With DFT-r2SCAN, we obtain for a neutral As vacancy (site 1 of 4) in InAl5As6 (R3) (24-atom cell) (remark: doubtful) a net spin magnetization integrated over the cell of 1.001 Bohr magnetons.
With mBJ, we obtain for a magnesium atom occupying a hafnium lattice site (Mg$_{Hf}$) in polar orthorhombic hafnium oxide (No. 29) (on 1 of 8 sublattice sites) a net spin magnetization integrated over the cell of 2 Bohr magnetons and a largest local magnetic moment (spin contribution) of 0.755 Bohr magnetons.